Simulation summary

| Compound | Space group | Case | Functional | Remark | Result |
|---|---|---|---|---|---|
| tetragonal WCo2Pt | I-4m2 | (1 0 0)-oriented surface, film thickness 7.3 Å | r²SCAN | - | work function Φ 4.90 eV |
| monoclinic BeZn6S4Te3 | Cm | Cu_Zn defect (site 3 of 6), 1 out of 12 | HSE06 | - | theoretical largest spacing between adjacent energy levels near the Fermi level 1.622 eV; theoretical energy gap between occupied and unoccupied states 0.000 eV |
| monoclinic SnSi2Ge3 | P2_1 | neutral Sn_Ge defect (next to 1 Si and 3 Sn), 24-atom supercell | SCAN | - | density of electronic states g(E) within roughly 0.4 eV on either side of the Fermi level 0.113 states/eV per atom |
| monoclinic magnesium metavanadate | C2/m | H_O defect (2-fold site), 1 out of 36 | N12 | - | net spin magnetization integrated over the cell 1 Bohr magnetons; maximum local spin moment 0.801 Bohr magnetons |
| OsO2Cl2 | - | Se substituting for Cl in a sheet, 1 in 8 | LDA | - | density of electronic states g(E) within roughly 0.4 eV on either side of the Fermi level 0.579 states/eV per atom; net spin magnetization integrated over the cell 0.003 Bohr magnetons; maximum local spin moment 0.001 Bohr magnetons |
| CsKNaUCl6 | F-43m | - | OFR2 | doubtful | directional harmonic mean hole mass ⟨1/mh*⟩⁻¹ 9.128 m₀ |
| orthorhombic MgPd2As | Cmcm | - | PBEsol | - | E_f -0.55 eV atom⁻¹ |
| monoclinic Mg2Y2Cu | C2/c | neutral V_Y defect, 30-atom supercell | HSE06 | - | density of electronic states g(E) within roughly 0.4 eV on either side of the Fermi level 0.643 states/eV per atom |